First-principles data

crystal, space group, method, remark, result
monoclinic CuSb₃Sn₂, Cc, RPBE, −0.47 eV on another face, RPBE adsorption energy of COOH -0.23 eV
tetragonal O₈PbThV₂, I4̄m2, r²SCAN, -, computed band gap 2.53 eV
tetragonal Hf₃Mg₅, P4/mmm, r²SCAN, -, calculated density 6.14 g cm⁻³; energy relative to the most stable decomposition products 28 meV per atom; E_coh per atom 3.46 eV/atom; N(EF) 0.68 per eV per atom
monoclinic AsCu₃SSe₃, Cm, r²SCAN, -, E_form -0.21 eV/atom